Calculated properties

| Formula | Symmetry | Case | Method | Remark | Result |
|---|---|---|---|---|---|
| gaseous TeCl(NEt2)⁻ | - | doublet, anion of: chloro(diethylamido)tellurium | ωB97X-D3(BJ) | - | distance between the tellurium and chlorine atoms 2.791 Å; distance between the tellurium and nitrogen atoms 2.078 Å; bond angle ∠(Cl–Te–N) 161 degrees |
| Sb atom occupying an Ta site in amorphous Ru50Ta50 | - | site-averaged | PBEsol on r2SCAN geometries | not checked against measurements; a learned potential made the glass; only 1 site gave a value; sites were chosen for an easy hop of the host's atom | solute–vacancy binding energy for an adjacent Ta vacancy (positive = attraction) 0.33 eV |
| α-Ga2O3 | - | interstitial Al, q = +3, defect density 1×10²⁰ cm⁻³, RTA at 300 K, without phonon-carrier scattering | HSE06 (partly with r2SCAN force constants) + T-matrix and Boltzmann transport | the same calculation in r2SCAN missed its lab check on dopants that give free carriers; the defect's scattering is probably a little low | phonon frequency at 50% thermal conductivity accumulation 2.2 THz; phonon mean free path (MFP) at which cumulative κ reaches 50% of the total 53 nm |
| silyl-transfer reaction MoOF4 + SiH2Cl2 → MoO(SiHCl2)F3 + HF in the gas phase | - | - | ωB97X-D3(BJ) (ωB97X-V for some structures) | - | activation entropy ΔS‡ at 298 K and 1 bar for the singlet pathway from isolated reactants -151.8 J/(mol K); zero-point energy correction to the activation enthalpy from separated reactants (singlet pathway) -4.9 kJ/mol |
| Mo(NH3)(CO)5(ad) → Mo(NH2)(CO)5(ad) + H(ad) on β-Mo2N(001) (Mo/N-terminated) | - | - | harmonic transition-state theory on rev-vdW-DF2 | this method missed its lab check on barriers; only an estimate, as no saddle converged | log10 k_f(200 °C) in s⁻¹ -9.4; log10 k_f(300 °C) in s⁻¹ -5.4; log10 k_f(400 °C) in s⁻¹ -2.7; log₁₀(k_−1/s⁻¹), reverse step, per site with θ = 1 for each reacting adsorbate, T = 300 °C -4.4 |
| TiSi2 | Cmcm | K on Ti's site | PBEsol on r2SCAN geometries | not checked against measurements | K impurity formation energy, referenced to bulk K and bulk Ti 6.06 eV |
| Pd at the Σ27 (115)[1-10] symmetric tilt grain boundary in fcc Cu | - | substituting for Cu 2.6 Å from the boundary plane, one solute atom per 1.00 nm² | DFT (r2SCAN) | this method missed its lab check | segregation energy relative to a substitutional site in bulk Cu (negative = favorable segregation) -0.03 eV |
| surface reaction NH3_ads → NH2_ads + H_ads on Ru(0001) with 2.9 × 10¹⁴ cm⁻² of preadsorbed PF3 | - | cell cross-section 1.02 nm^2 | rev-vdW-DF2 | this method missed its lab check on clean surfaces' barriers | activation energy from the adsorbed reactant 1.26 eV; transition-state energy relative to the separately adsorbed products 1.30 eV; TS energy shift, covered minus clean surface, gas-referenced -0.13 eV |
| amorphous SiO2 with 4.1 OH per nm² | - | band of the O-H stretch of OH bonded to Si (one mode per cell) at the reacting site before the step O-H* + O-Hf(OH)3* → (O)2Hf(OH)2* + H2O (earlier: HfCl4 binds at O-H and loses Cl as HCl, then H2O replaces the grafted group's Cl with OH, releasing HCl (three times)), 1.5 nm² cell | r2SCAN+rVV10 | such values missed their lab check in r2SCAN+rVV10; one small patch, and a learned potential made the glass | ω_harm 3832 1/cm; Morse-estimated fundamental ν_01 3648 1/cm; ν̃_harm with H replaced by ²H 2791 1/cm |
| amorphous InGaZnO_x (In/Ga/Zn molar ratio 1/3/6) | - | Zn atom (with a share of the trapped electrons; neighbours O at 1.91, 1.96 and 2.48 Å; nearest metal Ga at 2.51 Å; 1.54 Å from the defect) at an O vacancy holding one H (charge -1; as H on metal; the missing O was bonded to 1 In, 1 Ga and 2 Zn; nearest metals Zn at 1.5 Å, Ga at 1.7 Å, Zn at 2.0 Å, In at 2.6 Å and Ga at 3.5 Å) | LAK ΔSCF on r2SCAN geometries | not checked against measurements; a learned potential made the glass; metals trap two of the electrons, and in HSE06 such forms are almost never as stable as charge +1; without the cell's charged background, about 0.2 eV higher per unit of positive charge | Zn 2p chemical shift in binding energy, referenced to the average of all Zn sites in the defect-free film 0.27 eV |
| wurtzite GaN | - | pair made of an In-for-Ga substitution and interstitial F, q = 0, S = 1/2, approximately C1 symmetry | DD-PBE0 on HSE06 geometries | this charge is never the stable one | total spin-up minus spin-down population of the F atoms 0.07 electrons; total spin-up minus spin-down population of the Ga atoms 0.00 electrons; total spin-up minus spin-down population of the In atoms 0.00 electrons; total spin-up minus spin-down population of the N atoms 0.93 electrons |
| hafnon (HfSiO4) | - | Fe-for-Si substitution | r2SCAN with HSE06 band edges | a further charge may be stable; a charge may not be stable; the carriers may be the host's own; this method missed its lab check | lowest stable charge state -3 e |
| O vacancy with added F near the amorphous La2O3/amorphous SiO2 interface | - | 2.4 Å deep in a-La2O3, measured from interface 1 | hybrid DFT (HSE06) | one site in one model; this method missed its lab check | isotropic hyperfine coupling constant A_iso of the 139La nucleus with the most spin density, charge state 0 149.6 MHz |
| aqueous scission of the silicon–oxygen bond in Si(OSiH3)2F-OSiH3 (a molecular model for SiO2) by H3PO4 in the presence of H3O⁺ | - | 1 M pre-complexed etchant, +3 explicit H2O, associative route | ωB97M-V/C-PCM//B3LYP-D4 | this method missed its lab check | complexation free energy at 25 °C (reactant complex minus separated reactants) 37.7 kJ/mol; ΔG_TS1 relative to the sum of the isolated reactants (Si–O bond making, T = 25 °C) 77.0 kJ/mol; Gibbs free energy at 25 °C of adduct intermediate Int1 referenced to the infinitely separated reactants 75.1 kJ/mol; free energy of the hydrogen-transfer transition state TS2 with respect to the isolated reactants at 25 °C 69.9 kJ/mol; Gibbs energy ΔG of the Si–O bond-breaking transition state TS3 at 25 °C referenced to infinitely separated reactants 80.3 kJ/mol |
| hydroxylated monoclinic (-111) ZrO2 with surface densities of 2.3 × 10¹⁴ cm⁻² terminal OH, 2.3 × 10¹⁴ cm⁻² bridging OH and 2.3 × 10¹⁴ cm⁻² H2O | - | Hf atom (in C9H24HfN3; bonded to 3 N, and to 3 O of the surface) of the adsorbed product of the step O-H* + Hf(NEtMe)4 → O-Hf(NEtMe)3* + HNEtMe, adsorption density 0.75 nm⁻² | HSE06 ΔSCF on r2SCAN+rVV10 geometries | not checked against measurements; the product may have lower forms; less sure for a transition metal in a compound | Hf 4f7/2 core-level shift (CLS) referenced to Hf coordinated by 4 N in the free Hf(NEtMe)4 molecule 0.38 eV |
| β-SiC | - | pair made of a B-for-Si substitution and a C antisite on the Si site, 3C polytype, charge +1, Cs symmetry, local vibrational mode: the 5th highest of 6, mostly of atoms other than the defect's C and B, in a phonon gap | DFT (r2SCAN) | its lab check passed, but had no case like this; the structure may be metastable in r2SCAN | harmonic vibrational wavenumber 687 1/cm; harmonic wavenumber ν̃ after ¹¹B → ¹⁰B isotope substitution of the defect boron atom 689 1/cm; harmonic frequency with ¹³C replacing one ¹²C atom 1.64 Å from the defect's B 676 1/cm |
| initially bare Ge(100), with buckled dimers (p(2×2)), then modified (added HF: 0.8 per nm²) | - | recoil ejection of H from the surface, kick along the outward normal to the H atom, which has 1 H-Ge bond to the surface and lies 0.14 Å below the highest atom, 1.28 nm² cell at 0 K, one trajectory after a recoil of 3.259 eV | r2SCAN molecular dynamics | - | backward pull on the H atom 2.29 fs into the trajectory 2.67 eV/Å; backward pull on the H atom 5.35 fs into the trajectory 2.12 eV/Å; backward pull on the H atom 9.99 fs into the trajectory 0.66 eV/Å; backward pull on the H atom 16.61 fs into the trajectory 0.26 eV/Å |
| non-crystalline SnO2 | - | reaction Sn-O + HCl → Sn-Cl + H-O of one molecule with one Sn-O bond, final state, r(Sn–O) = 1.97 Å before reaction, one bond chosen for a low product energy, attacked SnO_5, leaving OSn_2, angle to the bond 142° | r2SCAN+rVV10 | a learned potential made the glass; other bonds change too; the molecule falls apart with no barrier; the attacked bond doesn't fully break | internuclear distance r between the attacked tin and the leaving oxygen 2.13 Å; Sn–Cl distance (attacked atom to the molecule's Cl) 2.46 Å; distance between the attacking molecule's chlorine and the transferring hydrogen 3.22 Å; d(O_leaving–H_transferred) 1.02 Å |
| amorphous InGaZnO_x (In/Ga/Zn molar ratio 10/1/1) | - | O atom (bonded to 2 In and 1 Zn; 3.30 Å from the defect) at an O vacancy holding one H (charge -1; as H on metal; the missing O was bonded to 3 In and 1 Zn; nearest metals In at 2.1 Å, In at 2.1 Å, Zn at 2.2 Å, In at 2.6 Å and Zn at 3.7 Å) | LAK on r2SCAN geometries | such values missed their lab check; a learned potential made the glass; it may ionize in a larger cell; metals trap two of the electrons, and in HSE06 such forms are almost never as stable as charge +1 | C_Q (e²qQ/h) of ¹⁷O -4.80 MHz |
| clean W(110) surface | - | C atom (bonded to H, 2 C and Pt, and to W of the surface) of intact adsorbed Pt(MeCp)Me3, adsorption density 0.88 nm⁻² | RPBE ΔSCF on r2SCAN+rVV10 geometries | not checked against measurements; partly dissociated, with a bond stretched by over 18%; at best metastable, as a reacted form is lower | core-level C 1s binding-energy shift (relative to C bonded to H, 2 C and Pt in gaseous Pt(MeCp)Me3, 1.41, 1.43 and 2.33 Å from its heavy neighbours, after adding the adsorbate-free surface's work function) -1.25 eV |
| wurtzite AlN | P63mc | Ge on Al's site next to a vacancy of Al, charge +1, spin 3/2, about Cs symmetry, nucleus: Ge with 4 N at 1.81 to 1.89 Å, part of the defect, 3.75 Å from the atom with the most spin | hybrid DFT (HSE06) | - | C_Q(⁷³Ge) 26.3 MHz; asymmetry parameter η 0.10; atomic spin population (Voronoi partitioning) -0.001 electrons; N_s↑ − N_s↓ in the atom's PAW sphere -0.001 electrons; PAW-sphere p spin population of the atom -0.002 electrons; atomic d spin population ρ_d (PAW sphere) 0.002 electrons |
| V_O+H complex in a-GaZnO with Ga:Zn = 5:1 | - | E_F at the CBM, chemical potentials referenced to ½O2 and ½H2 | DD-PBE0 | a learned potential made the glass; not checked against measurements; at some sites another trap is over 1 eV lower | standard deviation of the formation energy over sites, charge state -1 0.43 eV |
| Ir(111) slab with a p(2×2) array of O adatoms in threefold fcc positions (¼ monolayer) | - | surface Ir atom (bonded to 9 Ir, and to N of the adsorbate; 1.1 Å below the adsorbate-free surface's top heavy atom) beside intact adsorbed HNEt2, adsorption density 0.98 nm⁻² | r2SCAN on r2SCAN+rVV10 geometries | - | Bader charge on Ir in the ground state 0.12 e; Bader charge of Ir with the core hole (hole charge included) -0.05 e |
| clean Ta(110) surface | - | C atom (in C10H8Mg; bonded to 2 C and Mg, and to 3 Ta of the surface; one of 2 alike) of reacted MgCp2 (split into C10H8Mg (on Ta) and 2 × H (on Ta)), adsorption density 0.81 nm⁻² | RPBE ΔSCF on r2SCAN+rVV10 geometries | its lab check passed, but had no case like this; other products may be lower | E_B(C 1s) (E_F = 0, calibrated to one experimental line) 283.73 eV |